Li8OF3 (space group R-3m) | r2SCAN+rVV10 | formation energy -2.00 eV/atom
Ni3Be2Si4 (space group Pnnm) | r2SCAN meta-GGA | formation energy -0.33 eV/atom
Li3Au (space group Fm-3m) | r2SCAN meta-GGA | density 5.91 g/cm³ | energy above competing phases -7 meV/atom | cohesive energy 2.43 eV/atom | states at Fermi level 0.30 per eV per atom
Sr3SiO (space group Imma) | r2SCAN meta-GGA | net magnetic moment 0.00 μB/atom
LaB6 (space group Pm-3m) | r2SCAN meta-GGA | rise of pressure for each kelvin at fixed volume and 300 K by r2SCAN 2.73 MPa/K
HfTiGa2 (space group P4/mmm) | DFT (PBE) | net magnetic moment 0.00 μB/atom
KBeBO3 (space group C2/m) | r2SCAN+rVV10 | formation energy -2.63 eV/atom
RbI2Br (space group Cm) | r2SCAN+rVV10 | formation energy -0.96 eV/atom